Computed values

Crystal; Case; Theory; Remark; Result
amorphous SiO₂ with 4.1 OH/nm²; "H2 adsorbed on a full inhibitor layer of octylphosphonic acid (bound by OctPO3H2 + OH* → PC8H18O3* + H2O; 4.1 per nm²), 1.45 nm² supercell, gas pressure 10 Pa"; transition-state theory on rev-vdW-DF2//r2SCAN+rVV10; "r2SCAN+rVV10 missed its lab check on layers' densities and losses; one patch of a glass that a learned potential made; the reference surface relaxed to a lower form; the slab has a lower form"; base-10 logarithm of the equilibrium fractional coverage of the intact adsorbate at 250 °C, without reactions -8.6
clean TiN(100); "reaction C2H5O* → C2H4O + H* at a full inhibitor layer of ethanol (bound by EtOH → C2H5O* + ½ H2; 6.7 per nm²), 1.78 nm² surface unit cell"; transition-state theory on rev-vdW-DF2//r2SCAN+rVV10; "r2SCAN+rVV10 missed its lab check on layers' densities and losses; a structure isn't fully relaxed; an approximate top, which may be no true saddle; other bonds change too; the reference surface relaxed to a lower form; the saddle may be that of another motion; with estimated vibrations"; "common logarithm of the net per-site reaction rate in s⁻¹ at 150 °C, competition from other reactions ignored -17.9; common logarithm of the net per-site reaction rate in s⁻¹ at 250 °C, competition from other reactions ignored -11.9; common logarithm of the net per-site reaction rate in s⁻¹ at 350 °C, competition from other reactions ignored -7.8; common logarithm of the net per-site reaction rate in s⁻¹ at 450 °C, competition from other reactions ignored -4.9"